First-principles data

a-InGaZnO4 at a low density of 5.53 g/cm³, O atom (bonded to 1 Ga and 2 Zn at 1.85 to 1.97 Å), pristine, quenched model 3
functional: r2SCAN meta-GGA
remark: such values missed their lab check; a learned potential made the glass
¹⁷O NMR quadrupolar coupling parameter C_Q: 4.89 MHz
quadrupolar asymmetry: 0.26